When orthorhombic K4BaV2S8 [No. 72] is calculated with r²SCAN+rVV10, the effective mass of electrons is 4.60 mₑ.